Computed values

[HSE] hexagonal La₂O₃, Ti_La, charge 0, spin 1/2, about Cs symmetry, nucleus: Ti with 4 O at 1.91 to 2.03 Å, part of the defect and with the most spin (remark: not checked against measurements): quadrupole coupling eQVzz/h of ⁴⁷Ti = -36.5 MHz, field-gradient asymmetry η = 0.42
[RPBE//rev-vdW-DF2] an adlayer of Cp on Si-terminated Mo5Si3(110), 1.68 nm² cell (remark: not checked against measurements): mean formation energy per adsorbate (0.6 per nm², against CH4(g) and H2(g)) = 6.71 eV, mean formation energy per adsorbate (1.2 per nm², against CH4(g) and H2(g)) = 6.74 eV, mean formation energy per adsorbate (1.8 per nm², against CH4(g) and H2(g)) = 6.74 eV, mean formation energy per adsorbate (2.4 per nm², against CH4(g) and H2(g)) = 6.83 eV, mean formation energy per adsorbate (3.0 per nm², against CH4(g) and H2(g)) = 7.00 eV, mean formation energy per adsorbate (3.6 per nm², against CH4(g) and H2(g)) = 7.04 eV
[HSE] α-Al₂O₃, Cl_O–Mg_Al complex, lowest-energy configuration for each charge state (remark: not checked against measurements): relaxation volume (charge 0) = 15.2 Å³, slope of the formation energy with tensile biaxial strain in the (001) plane (charge 0) = -392 meV/%, slope of the formation energy with tensile strain under uniaxial stress along [100] (charge 0, minimum over orientations) = -149 meV/%, slope of the formation energy with tensile strain under uniaxial stress along [100] (charge 0, maximum over orientations) = -122 meV/%
[rev-vdW-DF2 on r2SCAN+rVV10 geometries] isolated C atom on free-standing pristine single-layer 1H-MoS₂ (remark: barely checked against measurements; a lower state that displaces an atom of the sheet isn't counted): binding energy (at its deepest site, against the free atom, positive if bound) = 3.13 eV
[PW6B95-D3(BJ)//ωB97X-D3(BJ)] reactant-side complex (gas-phase protolysis, Ta(NH₂)₂Br₃ + NH₃ → Ta(NH₂)₃Br₂ + HBr), spin multiplicity 1 (remark: not checked against measurements): enthalpy at 298 K relative to the separated reactants = -101.1 kJ/mol
[rev-vdW-DF2//r2SCAN+rVV10] H-adsorbed monolayer MoS₂ at a coverage of 1.4 H nm⁻², periodic surface cell, 1.40 nm² in area: shift of the vacuum level from the unmodified surface (against the potential deep in the slab) = -0.23 eV
[r2SCAN+rVV10//rev-vdW-DF2] adsorbed O atom on the Si-terminated tetragonal WSi₂(112) surface precovered with 16.9 Si atoms/nm², slab area 1.24 × 10⁻¹⁴ cm² per cell (remark: the same calculation in rev-vdW-DF2 missed its lab check on clean surfaces; the surface itself rearranges; the layer rearranges into a lower form than its reference; the layer has a lower arrangement that the search missed): formation energy (against H2O(g) and H2(g)) = -1.77 eV
[a mean-field microkinetic model on r2SCAN+rVV10//rev-vdW-DF2 (worse than guessing on published processes)] thermal ALD of IrAl on Al/Ir-terminated IrAl(110) from Ir(C2H4)2Cp, then Al(CH3CH(CH2)CH3)3, doses: 10 Pa for 2 s then 100 Pa for 10 s, with 5 s purges (remark: this model missed its lab check; the model has no sink for the precursor's carbon, so any that stays limits growth; no growth of IrAl; that may be false, as this functional puts deposition too far uphill; not yet steady): net Al growth per cycle (100 °C) = 0.00 atoms/nm², net Ir growth per cycle (100 °C) = 0.00 atoms/nm²
[r2SCAN+rVV10 on rescaled r2SCAN geometries] MoP (space group P6̄m2), C bound to the Mo vacancy, C coordinated by 3 P and 1 Mo (remark: not checked against measurements): binding energy of interstitial C to the vacancy (positive if they attract, without zero-point energy) = 1.79 eV, binding energy of interstitial C to the vacancy (positive if they attract, with zero-point energy from r2SCAN) = 1.76 eV
[DD-r2SCAN] CdTe, As_Te–Cl_Te complex, lowest-energy configuration for each charge state (remark: not checked against measurements): lowest principal value of the elastic dipole (positive if it expands the crystal) (charge 0) = -4.8 eV, middle principal value of the elastic dipole (positive if it expands the crystal) (charge 0) = -4.7 eV, highest principal value of the elastic dipole (positive if it expands the crystal) (charge 0) = -2.5 eV
[ωB97M-V//ωB97X-D3(BJ)] the gas-phase oxidative addition RuH2(PF3)3 + NH3 → RuH3(NH2)(PF3)3 (remark: this method missed its lab check on transition metals' reaction enthalpies; a species has a lower, rearranged form; a species is a high-lying triplet, not what would really form): reaction enthalpy at 298 K = 262.6 kJ/mol, Gibbs energy of reaction at 100 °C and 1 bar = 305.0 kJ/mol, Gibbs energy of reaction at 200 °C and 1 bar = 316.6 kJ/mol, Gibbs energy of reaction at 300 °C and 1 bar = 327.9 kJ/mol, Gibbs energy of reaction at 400 °C and 1 bar = 338.8 kJ/mol
[HSE] monoclinic HfO₂ (space group P2₁/c), Al_Hf–Si_Hf complex, charge 0, spin 1/2, about C1 symmetry, nucleus: Hf with 7 O at 2.05 to 2.20 Å, 2.2 Å from the atom with the most spin (remark: a lower, rearranged state exists; the isotropic part lacks core polarization): isotropic ¹⁷⁷Hf hyperfine coupling a = -18.3 MHz, axial ¹⁷⁷Hf hyperfine coupling b (A∥ = a + 2b) = -0.95 MHz
[HSE06 ΔSCF on r2SCAN+rVV10 geometries] bare (101) surface of anatase TiO₂, I atom (bonded to Si, and to Ti of the surface; one of 2 alike) of intact adsorbed SiH2I2, adsorption density 0.86 nm⁻² (remark: its lab check passed, but had no case like this; at best metastable, as a reacted form is lower): core-level I 3d5/2 binding energy (from the vacuum level of the adsorbate-free surface, calibrated to one measured line) = 626.26 eV
[ωB97M-V//ωB97X-D3(BJ)] product adduct of the vapor-phase abstraction step RhCl₃ + GeH₃ → RhCl₂ + GeH₃Cl, calculated as a doublet (remark: not checked against measurements; a ground state's spin is unsure): enthalpy at 298 K relative to the separated reactants = -271.8 kJ/mol
[r²SCAN] V₂N (space group P3̄1m), Snᵢ (remark: not checked against measurements): solution energy (against bulk Sn) = 7.31 eV
[r²SCAN] Ti5Si3 (space group P63/mcm), interstitial Br, under 1 bar of Br2, if no compound forms (remark: not checked against measurements): log10 of the solubility in Br atoms per host atom (100 °C) = -3.2, log10 of the solubility in Br atoms per host atom (400 °C) = -4.4, log10 of the solubility in Br atoms per host atom (800 °C) = -4.9
[r2SCAN+rVV10] slab of Pca2_1 Hf₀.₅Zr₀.₅O₂(001) in contact on both sides with the (001) surface of short-circuited molybdenum electrodes, MFM stack with abrupt interfaces, single-domain ordered-alloy FE of 8 cation layers, BCC molybdenum strained to the FE lattice, P counted from nonpolar cubic fluorite (remark: this method missed its lab check; the electrode is strained by up to 5.6%; includes any change in the interface's bonding): change in the electron barrier on polarization switching (pointing away from the electrode minus toward it) = -0.42 eV, effective screening length = -0.031 Å
[RPBE on r2SCAN geometries] WC (space group P6̄m2), Ga diffusion by exchange with a vacancy, W-site species + V_W pair, chemical-potential range cut off by elemental precipitation or spontaneous vacancies, stability against other compounds not imposed (remark: the same calculation in r2SCAN missed its lab check; diffusion in real samples may be far faster): activation energy of diffusion with equilibrium vacancies (W-rich) = 8.59 eV, activation energy of diffusion with equilibrium vacancies (C-rich) = 8.18 eV
[HSE] wurtzite AlN (space group P63mc), interstitial N next to interstitial N, charge -1, spin 1/2, about C1 symmetry, nucleus: Al with 4 N at 1.80 to 1.86 Å, 2.58 Å from the atom with the most spin: quadrupole coupling eQVzz/h of ²⁷Al = 5.82 MHz, field-gradient asymmetry η = 0.76, net spin on the atom (in its Voronoi cell) = 0.013 electrons, net s spin on the atom (in its PAW sphere) = 0.003 electrons, net p spin on the atom (in its PAW sphere) = 0.004 electrons, net d spin on the atom (in its PAW sphere) = 0.004 electrons
[HSE] Si, Sr_Si, q = +1, S = 1/2, Sr displaced from the lattice site (remark: rough, as its spin state depends on the k-points; rough, as an atom is too loosely held to be harmonic): on-site force constant of Sr (softest direction) = 2.4 eV/Å², on-site force constant of Sr (intermediate direction) = 5.0 eV/Å², on-site force constant of Sr (stiffest direction) = 8.2 eV/Å²
[ωB97M-V/SMD//B3LYP-D4] aqueous cleavage of the Si-O bond of Si(OSiH3)2(CH3)-OSiH3 (a cluster model of a low-k organosilicate) by water (helped by F⁻), explicit solvation by 3 further H2O, 1 mol dm⁻³ etchant, by an associative mechanism (remark: this method missed its lab check): Gibbs energy barrier at 25 °C (largest rise from the reactants or any minimum reached first) = 93.2 kJ/mol, log10 of the Eyring rate per bond in s⁻¹ (25 °C, 1 mol/L of etchant) = -3.5, log10 of the second-order Eyring rate constant per bond in L mol⁻¹ s⁻¹ (25 °C, dilute limit) = -3.5
[HSE] cubic diamond (C), Al_C–Be_C complex, charge 0, spin 1/2, about Cs symmetry, nucleus: C with 3 C at 1.50 to 1.51 Å and 1 Al at 1.97 Å, with the most spin: principal ¹³C hyperfine value (smallest in size) = 38.1 MHz, principal ¹³C hyperfine value (middle in size) = 38.9 MHz, principal ¹³C hyperfine value (largest in size) = 168 MHz, core-polarization part of the isotropic ¹³C hyperfine coupling = -49.5 MHz
[r²SCAN] wurtzite ZnO (space group P63mc), Pt migration by the interstitial mechanism, path: the lowest for long-range travel within one plane, charge +1 (remark: not checked against measurements): migration barrier = 0.62 eV
[HSE06 on r2SCAN geometries] amorphous In-Ga-Zn-O (In:Ga:Zn = 1:1:4), O atom (bonded to 1 In and 3 Zn; 2.82 Å from the defect) at an O vacancy with one H 4.2 Å away (charge -1; as H on metal; the missing O was bonded to 1 In and 3 Zn; the metals nearest to the vacant site are Ga at 1.5 Å, In at 1.8 Å, Zn at 2.5 Å, Zn at 2.6 Å and Zn at 3.3 Å) (remark: such values missed their lab check; a learned potential made the glass; metals trap two of the electrons, and in HSE06 such forms are almost never as stable as charge +1): quadrupole coupling C_Q of ¹⁷O = -2.18 MHz